Simulation summary

trigonal Mg₃Y₃PtPd₂ (P31m), zinc-for-magnesium substitution (Zn_Mg), substitution level 1/9 by DFT-r2SCAN -> near-Fermi-level density of states (DOS, window half-width ≈ 0.4 eV) 0.678 states/eV per atom